r²SCAN+rVV10 run on aniline adsorbed on bare monoclinic ZrO2(001), non-dissociative adsorption, θ = 0.93 nm⁻² (remark: the surface is metastable, as it has a lower form) finished: shortest bond from adsorbate N to surface Zr = 2.42 Å, smallest H-acceptor separation among adsorbate-donated N-H···O hydrogen bonds = 2.16 Å, largest C-N bond length change upon adsorption = 0.047 Å, largest N-H bond length change upon adsorption = 0.016 Å